Computed values

compound; space group; case; functional; remark; result
Si–N bond cleavage by HF at Si(OH)2-NH in the Si(OH)2NH(SiH2NH) ring (silicon nitride cluster model) in aqueous solution; -; 1 M etchant, +3 explicit H2O, direct reaction, no adduct formed; ωB97M-V/SMD//B3LYP-D4; "this method missed its lab check; ωB97M-V's Si-N barriers are far below those from measured etch rates"; "gas-phase electronic contribution to ΔG‡ at 25 °C -50.7 kJ mol⁻¹; solvation part of ΔG_act (continuum model, T = 25 °C) 5.8 kJ mol⁻¹; zero-point component ΔE_ZPE of the Gibbs activation energy at 25 °C 15.1 kJ mol⁻¹; finite-temperature enthalpy correction to the Gibbs free energy barrier (without ZPVE) at 25 °C -0.2 kJ mol⁻¹; entropic contribution (−TΔS‡) to the Gibbs free energy of activation at 25 °C 50.8 kJ mol⁻¹"
4H-SiC; -; C_{Si}-Mg_{Si} pair, 4H polytype, charge -2, C1 symmetry, local vibrational mode: the highest of 4, mostly of atoms other than the defect's C, in a phonon gap; r2SCAN; its lab check passed, but had no case like this; "change in harmonic wavenumber when the defect's carbon-12 atom is replaced by carbon-13 -1.7 cm^-1; harmonic isotope shift ν(¹³C) − ν(¹²C) for one C neighbor 1.66 Å from the defect's C -10.4 cm^-1"
a-In2O3; -; reaction In-O + NH3 → In-NH2 + H-O of one molecule with one In-O bond, single 2.1 Å bond chosen for low E_TS, 5 O around the attacked In and 4 In around the leaving O, whose other bonds make 109°, 122° and 123° with this one; r²SCAN on r²SCAN+rVV10 geometries; "barely checked against measurements; a learned potential made the glass; other bonds change too; probably about 0.2 eV too low, to judge by coupled cluster on molecules; the search is unsure in glasses with a metal; includes the molecule's move from another atom, where it may react more easily; leaves out any barrier to the bond's final parting"; transition-state energy above the molecule's lowest state beside the bond 0.18 eV
subsurface interstitial F under the Cu(100) surface; -; the most weakly bound atom of an adsorbed layer of 10.2 F atoms/nm² (6 per cell), with the others left on the surface, most stable site 2.15 to 4.3 Å deep; BEEF-vdW on rescaled rev-vdW-DF2 geometries; "the same calculation in rev-vdW-DF2 missed its lab check on pure metals; a host atom moved far off its site; metastable, as a structure with a displaced host atom lies lower"; energy difference ΔE with respect to F at the surface adsorption site 2.21 eV
second transition state in the aqueous cleavage of the Si-O bond of Si(OH)3-OH by water; -; "6 further explicit waters, in pure water, associative path; at this point: 2 H transfers"; B3LYP-D4/C-PCM; -; "Si(central)–O(leaving) bond length 1.775 Å; abs(ν_imag) 625 cm^-1"
beta-Si3N4; -; Hg_{Si}, charge -1, spin 1/2, about Cs symmetry, nucleus: Si with 4 N at 1.68 to 1.74 Å, 1.68 Å from the atom with the most spin; DD-PBE0 on HSE06 geometries; -; atomic spin population (Voronoi partitioning) -0.001 electrons
the gas-phase protolysis TaCl4F + HF → TaCl3F2 + HCl; -; -; transition-state theory with Eckart tunneling on ωB97M-V//ωB97X-D3(BJ); "this method missed its lab check on rates; overstated, as the saddle lies below the reactants"; "log₁₀[k_∞(100 °C)/(cm³ molec⁻¹ s⁻¹)] -12.2; log₁₀[k_∞(200 °C)/(cm³ molec⁻¹ s⁻¹)] -12.3; log₁₀[k_∞(300 °C)/(cm³ molec⁻¹ s⁻¹)] -12.3; log₁₀[k_∞(400 °C)/(cm³ molec⁻¹ s⁻¹)] -12.3"
ordered Hf0.5Zr0.5O2; Pc; C_{O}-N_{O} pair, polar orthorhombic phase, Hf and Zr in alternate (001) planes, charge 0, spin 1/2, on the O site with 2 Hf and 2 Zr at a mean 2.19 Å and the O site with 2 Hf and 2 Zr at a mean 2.19 Å, about C1 symmetry, nucleus: Hf with 6 O at 2.02 to 2.26 Å and 1 N at 2.56 Å, 3.6 Å from the atom with the most spin; r²SCAN on HSE06 geometries; the isotropic part lacks core polarization; "isotropic component of the ¹⁷⁷Hf hyperfine tensor 29.1 MHz; dipolar ¹⁷⁷Hf hyperfine coupling constant T (A∥ = a_iso + 2T) 2.59 MHz"
bare Ge(100), with buckled dimers (p(2×2)); -; Pt atom (bonded to 4 C, and to 2 Ge of the surface) of intact adsorbed Pt(MeCp)Me3, coverage 0.78 per nm²; r²SCAN ΔSCF on r²SCAN+rVV10 geometries; "its lab check passed, but had no case like this; partly dissociated, with a bond stretched by over 18%; its calibration, in a metal, may not carry over; at best metastable, as a reacted form is lower; less sure for a transition metal in a compound"; BE(Pt 4f7/2) relative to E_vac of the surface prior to adsorption (single-line experimental calibration) 77.73 eV
single F adatom on 4% biaxially tensile-strained freestanding monolayer 2H-WSe2; -; -; HSE06; such sites, shapes and spins missed their lab check; "total spin magnetisation (q = +1) 0.0 Bohr magnetons; distance from F to the nearest Se atom, charge state q = +1 1.76 Å; vertical distance of F above the outermost atomic plane, charge +1 1.47 Å; Q_B(F) at q = +1 -0.61 e; total spin magnetisation (q = 0) 1 Bohr magnetons; distance from F to the nearest Se atom, charge state q = 0 1.98 Å"
clean Rh(111); -; "band of the C-H stretch of CH3 bonded to two Rh (the lower in wavenumber of 2 such; one mode per cell) at the reacting site before the step Me* + H* → CH4 (earlier: CH4 dissociates at a bond to H), computational cell 1.0 nm² in area"; rev-vdW-DF2; such values missed their lab check in r2SCAN+rVV10; harmonic frequency 2387 cm^-1
gaseous Sr(O2CH)2; -; name: bis(formato)strontium; binary-encounter-Bethe (BEB) theory on G0W0 levels//ωB97X-D3(BJ); this method missed its lab check; maximum of the total ionization cross section σ_ion(E) for electron collisions 13.2 Å²